First-principles data

compound; symmetry; system; theory; result
CaCoNiP2 (calcium cobalt nickel phosphide); No. 119; under uniaxial strain of +2.4% in the [001] direction; DFT-PBEsol; volume 13.9 Å³ per atom
KTl2NiF6 (potassium thallium nickel fluoride); No. 12; -; DFT-r2SCAN; largest spin moment on one atom 1.000 μB
L12 CuNi3; -; pressurized to 6 GPa; MACE-MPA-0 (machine-learned potential); volume 10.8 Å³ per atom
TaWMo2N4 (tantalum tungsten molybdenum nitride); No. 156; -1.5% uniaxial deformation along [0001], cell otherwise fixed; DFT-PBEsol; "density of states within about 0.2 eV of the Fermi level 0.341 states/eV per atom; energy relative to the unstrained cell 6.247 meV/atom; uniaxial stress, positive in tension -12.36 GPa"